Crystal & Symmetry & Functional & Result \\
\hline
yttrium chromium oxide (Y$_2$Cr$_2$O$_7$) & I4$_1$/a & r2SCAN+U & volume 11.2 Å³ per atom \\
O$_4$Se$_2$SrV$_2$ & P1 & DFT (r2SCAN) & heat of formation -2.22 eV per atom \\
NiPd5Te & P4/mmm & DFT (r2SCAN) & net spin moment 0.00 μ_B/atom \\
Mn4NiSiB2 & I4/mcm & DFT (r2SCAN) & theoretical density 6.62 g/cm3; E$_{hull}$ (compound itself excluded from the hull) 98 meV/atom; E$_{coh}$ per atom 4.68 eV per atom; DOS at E$_F$ 0.54 per eV per atom \\